ordered Zn₀.₅Cd₀.₅Cl₁.₅Br₀.₅ (P3m1)
functional: PBE+D3
remark: doubtful: it includes the strain energy of another functional's geometry
energy of mixing from Cd2Cl3Br and Zn2Cl3Br in the P3m1 structure: 15.31 meV/atom